crystal  system  theory  remark  E_bind of H (isolated-atom reference, positive = stable against loss of the atom), EF at the amorphous InGaZnO4 VBM [eV]  hydrogen binding energy (positive when bound, relative to the free atom) for a midgap Fermi level in amorphous InGaZnO4 [eV]  energy required to remove the H atom to a free atom, with the Fermi level at the CBM of amorphous InGaZnO4 [eV]
aluminum substituting for gallium together with added hydrogen near the amorphous SiO2/amorphous InGaZnO4 interface  6.4 Å into the amorphous InGaZnO4 from interface 1  r2SCAN meta-GGA  one site in one model; not checked against measurements  4.65  3.89  3.14